First-principles data

## tantalum on the Ru sublattice at the Σ3 (111)[1-10] symmetric tilt grain boundary in RuAl with the CsCl structure, boundary loaded with 3.24 solute atoms per nm²
r2SCAN + Landauer transport results
remark: this method missed its lab check on pure metals' clean boundaries; may not be converged
change in specific resistance relative to the clean grain boundary: 0.56 fΩ m²
area-normalized resistance: 2.07 fΩ m²
average electron reflection coefficient: 74.1 %
area-normalised Landauer conductance, G/A: 0.3589 ×10¹⁵ S/m²

## Zn-doped Σ3 (112)[1-10] symmetric tilt grain boundary of fcc Ir, sitting substitutionally on Ir positions, solute excess counted as 5.52 solute atoms per nm²
PBEsol + SOC + Landauer transport results
remark: the same calculation in r2SCAN missed its lab check on pure metals' clean boundaries; may not be converged
change in specific resistance relative to the clean grain boundary: 0.413 fΩ m²
area-normalized resistance: 1.01 fΩ m²
average electron reflection coefficient: 65.9 %
area-normalised Landauer conductance, G/A: 0.6493 ×10¹⁵ S/m²

## H solute at the Σ9 (114)[1-10] STGB in bcc W, interstitial site, solute coverage 4.69 atoms/nm²
r2SCAN + Landauer transport results
remark: this method missed its lab check on pure metals' clean boundaries; the functionals differ widely on the added resistance; may not be converged
change in specific resistance relative to the clean grain boundary: 0.060 fΩ m²
area-normalized resistance: 1.38 fΩ m²
average electron reflection coefficient: 54.6 %
area-normalised Landauer conductance, G/A: 0.3955 ×10¹⁵ S/m²

## Cu-decorated bcc Mo Σ11(113)[1-10] symmetric tilt GB, sitting substitutionally on Mo positions, solute excess counted as 3.04 solute atoms per nm²
LAK + Landauer transport results
remark: the same calculation in r2SCAN missed its lab check on pure metals' clean boundaries; may not be converged
change in specific resistance relative to the clean grain boundary: 0.29 fΩ m²
area-normalized resistance: 1.20 fΩ m²
average electron reflection coefficient: 58.5 %
area-normalised Landauer conductance, G/A: 0.4876 ×10¹⁵ S/m²